When InGaAlP₃ (space group P3m1) is calculated with PBEsol, the formation energy from the elements is -0.36 eV/atom. We ran SCAN on NbV₃O₈ (space group Cmmm) (shear strain of +4.5% between the [001] and [100] directions) and found that its net spin moment is 0.33 μ_B/atom.